Calculated properties

Q: What does r2SCAN give for hexagonal B1 Pt2 in #194 ((0001)-plane biaxial strain: +2.25%) (remark: doubtful)?
A: The energy relative to the unstrained cell is 12.29 meV/atom.

Q: What does r2SCAN-L give for tetragonal Ag2 Pd2 Zn1 in #139?
A: The volume is 15.8 Å³/atom.

Task: estimate the PET-OMAD-S (machine-learned potential) result for trigonal Mg1 Se2 Sn2 Te1 in #156.
Answer: volume 26.1 Å³/atom

Q: What does PBEsol give for orthorhombic ordered SrRu2SiAs0.5P0.5 in #38 (remark: doubtful: it relaxed to a cell whose proportions differ from the given one's by over 8%)?
A: The volume is 17.7 Å³/atom.

Q: What does HISS give for tetragonal O9 Pb3 Sn1 Ti2 in #99?
A: The computed band gap is 3.18 eV.

Task: estimate the PBEsol result for trigonal Au1 In1 Ni1 Sn1 in #156.
Answer: resistivity times mean free path, ρλ (mean over directions) 9.130 10⁻¹⁶ Ω m², resistivity times mean free path, ρλ (in the basal plane) 7.625 10⁻¹⁶ Ω m², resistivity times mean free path, ρλ (along c) 15.09 10⁻¹⁶ Ω m², Poisson's ratio (Hill average) 0.352, longitudinal speed of sound in a polycrystal 3.852 km/s and transverse speed of sound in a polycrystal 1.841 km/s

Q: What does r2SCAN give for In5N2P2As in R3m (remark: without LO-TO splitting)?
A: The highest zone-center phonon is 526 cm-1.

Q: What does r2SCAN give for rhombohedral ordered Ga0.6Al0.4As0.2Sb0.8 in #160?
A: The volume is 27.9 Å³/atom.

Q: What does r2SCAN+rVV10 give for trigonal ordered Ga0.625In0.375N in #156?
A: The volume is 12.8 Å³/atom.

Task: estimate the LDA result for monoclinic ordered ZnS0.5Se0.25Te0.25 in #8 (remark: without LO-TO splitting).
Answer: highest zone-center phonon 308 cm-1

Q: What does SCAN give for B2 RhMg?
A: The mean Fermi velocity is 7.111 10⁵ m/s.

Q: What does SevenNet-l3i5+D3(BJ) (machine-learned potential) give for In5PAs4 in I-4m2 (+1.2% biaxial strain in the (001) plane) (remark: without LO-TO splitting)?
A: The highest zone-center phonon is 316 cm-1.

Q: What does MACE-MPA-0 (machine-learned potential) give for tetragonal Co1 Cu3 Ti4 in #99?
A: The formation energy is -0.14 eV/atom.

Q: What does HSE06 give for tetragonal As3 Cu1 Ti2 in #115?
A: The lowest optical phonon at the zone centre (negative if imaginary) is 83.79 cm⁻¹.

Q: What does PET-MAD-S 1.6 (machine-learned potential) give for Ag2CuAsSe4 in I-4?
A: The shear modulus (Hill average) is 13.80 GPa, the Young's modulus (Hill average) is 38.14 GPa, the elastic constant C11 is 68.42 GPa, the elastic constant C12 is 52.06 GPa, the elastic constant C13 is 47.57 GPa and the elastic constant C33 is 58.31 GPa.

Task: estimate the PBEsol result for trigonal Al3 As1 Sb2 in #156 ((0001)-plane biaxial strain: -2.4%).
Answer: computed band gap 0.47 eV